* Rb2SiH5F [#107]: r2SCAN meta-GGA formation energy from the elements -0.8 eV per atom
* YFe2BSi [#107], neutral Fe vacancy, 25 atoms/cell: r2SCAN meta-GGA DOS within ~0.4 eV of EF 0.544 states/eV per atom, spin polarization near the Fermi level -10.62 %, net spin magnetisation per cell 16.7 Bohr magnetons, max. atomic spin moment ms 2.247 Bohr magnetons
* Hf4ZrS10 [#164], Nb incorporated on the Hf sublattice (site 1 of 2), substitution level 1/12: PBEsol+DMFT largest long-lived d-shell local moment in the paramagnetic state 0.503 Bohr magnetons, maximum short-time (τ = 0) d-shell moment 1.680 Bohr magnetons
* Ag2Cu [P4/nmm], Pb substituting for Ag (13-fold site), 1 in 16: r²SCAN+SOC DOS within ~0.4 eV of EF 0.276 states/eV per atom
* Y3MnAlS7 [#173], P incorporated on the S sublattice (site 3 of 3), substitution level 1/14: r²SCAN+rVV10 (remark: not the ground state) net spin magnetisation per cell 9 Bohr magnetons, max. atomic spin moment ms 4.158 Bohr magnetons
* Ga6PAs5 [C2], (100) surface, 11.9 Å film: HSE12 computed VBM–CBM gap 1.8 eV
* Ga5N2P3 [Imm2], (100) surface, 3.6 Å film: DFT-LDA electron affinity (EA) 3.8 eV
* Zr6CoAs2 [#157]: PBEsol+DMFT largest long-lived d-shell local moment in the paramagnetic state 0.106 Bohr magnetons, maximum short-time (τ = 0) d-shell moment 1.456 Bohr magnetons
* Zn6S2Se3Te [#115], neutral Zn vacancy (site 3 of 3), 24 atoms/cell: WC (remark: doubtful: the moment doesn't fit the electron count, so bands are partly filled on this k-mesh) net spin magnetisation per cell 0.512 Bohr magnetons, max. atomic spin moment ms 0.210 Bohr magnetons
* Ba2SeH2 [#164], (10-11) surface, t_film = 10.4 Å: HISS computed min. direct gap 3.081 eV
* Sr3Rh2Zn [#167], Ba incorporated on the Sr sublattice, substitution level 1/12: DFT (PBEsol) energy of substitution 0.0 eV
* Sn3PO4F3 [#1], N incorporated on the O sublattice (1-fold site), substitution level 1/12: HSE06 hybrid DFT energy of substitution 4.5 eV
* Mg3YCu3, (0001) film, about 9 Å thick (on the ordered crystal's own axes), with Li for the outermost Mg: r2SCAN meta-GGA work function Φ 3.3 eV
* CaTi2O4 [Cmcm], Hf substituting for Ca, 1 in 6: DFT (PBEsol) (remark: doubtful: two programs disagree under PBEsol) energy of substitution 1.9 eV
* Be2Hf [#191], (11-20) surface, t_film = 5.6 Å: TM work function Φ 4.4 eV
* SrMoNiP2 [I-4m2], (100) surface, 3.9 Å film: r2SCAN meta-GGA (remark: doubtful: differences from other cells or methods may come from unequal k-meshes, smearings or other settings) max. atomic spin moment ms 1.358 Bohr magnetons
* Ti2Ag3 [P4/nmm], (110) surface, 4.7 Å film: r2SCAN meta-GGA DOS within ~0.2 eV of EF 0.784 states/eV per atom, spin polarization near the Fermi level 19.23 %, max. atomic spin moment ms 1.373 Bohr magnetons
* Y8Zn2In [C2/m]: r2SCAN meta-GGA DOS within ~0.4 eV of EF 0.845 states/eV per atom
* Bi12S23I [Cm]: r²SCAN+D3(BJ) max. atomic spin moment ms 0.509 Bohr magnetons
* KH2MnPO5 [#31], (100) surface, t_film = 11.3 Å: DFT (PBEsol) (remark: not the ground state) ionization energy 4.2 eV
* CdHgS2 [I-42d], (110) surface, 8.3 Å film: HSE06 hybrid DFT computed min. direct gap 2.031 eV
* La6CO5 [#12]: DFT (PBEsol) formation energy from the elements -2.5 eV per atom
* La2Ni3PtSi4 [#115]: r²SCAN+rVV10 DOS within ~0.4 eV of EF 0.528 states/eV per atom
* Hf3Zr2MnGaSb2 [#38]: PET-OMat-S (machine-learned potential) V/N 21 Å³/atom